Calculated properties

compound, space group, system, method, remark, result, experimental value
TiS2, "P-3m1, trigonal", "neutral Ti-site vacancy (V_Ti), 27-atom simulation cell", PBE+D3(BJ), -, mean outward shift of the defect site's first shell of neighbours 0.041 Å; largest shift of a host atom 0.057 Å, -
Mg4ZnO5, "R-3m, rhombohedral", "Ga atom occupying a Zn lattice site (Ga_Zn), substituted fraction x = 1/4", GGA-PBE, doubtful, net spin moment of the cell 0.125 μB; largest spin moment on one atom 0.026 μB, -
MoN, "P6_3/mmc, hexagonal", "C atom occupying a N lattice site (C_N), substituted fraction x = 1/16", PET-OMat-S (machine-learned potential), -, substitution energy 0.39 eV, -
hexagonal Li3Sb, -, "(0001) slab, d_slab = 4.2 Å", GGA-PBE, -, mean distance to the nearest neighbour 2.612 Å; distance between the film's outermost nuclei 2.523 Å; shortest distance between two atoms 2.523 Å, -
NaBiSSe, "R3m, rhombohedral", -, GGA-PBEsol, doubtful, hole mass (harmonic mean over directions) 0.774 m_e, -
wurtzite AlAs, P63mc, -, r2SCAN+D4, doubtful: it includes the strain energy of another functional's geometry, formation energy -0.61 eV/atom, AlAs (F-43m): formation enthalpy -27.8 kcal/mol (298 K)
FeCo, "Pm-3m, cubic", "(110) slab, d_slab = 5.9 Å", GGA-PBEsol, -, density of states within about 0.2 eV of the Fermi level 0.742 states/eV per atom; spin polarisation near the Fermi level -57.85 %; largest spin moment on one atom 2.812 μB, -
B2 FeRh, "Pm-3m, cubic", "(110) slab, d_slab = 8.5 Å", GGA-PBE, -, surface energy 1.92 J/m2, -
beta-Ga2O3, C2/m, "(100) surface, 17.9 Å film", PBE+D4, doubtful: it includes the strain energy of another functional's geometry, surface energy 0.83 J/m2, -
hexagonal La2O3, "P-3m1, trigonal", "(001) slab, d_slab = 18.1 Å", vdW-DF-cx, -, ionization energy 5.43 eV, -
Cd5HgS2Se4, "P3m1, trigonal", -, PET-MAD-S 1.6 (machine-learned potential), -, formation energy -0.68 eV/atom, -
In2AlGaSSe3, "P3m1, trigonal", "Ge atom occupying an Al lattice site (Ge_Al), substituted fraction x = 1/4", vdW-DF, "doubtful: the moment doesn't fit the electron count, so bands are partly filled on this k-mesh", net spin moment of the cell 0.556 μB; largest spin moment on one atom 0.150 μB, -